C-type Y2O3, oxygen–germanium defect pair (O(i)–Ge(Y)), S = 1/2 center of charge 0 and roughly C1 symmetry, on the Y site coordinated by 6 O at 2.28 Å on average by r2SCAN on HSE06 geometries (remark: this charge is never the stable one) => N↑ − N↓ summed over all Ge atoms 0.01 electrons, N↑ − N↓ summed over all O atoms 1.01 electrons, N↑ − N↓ summed over all Y atoms -0.03 electrons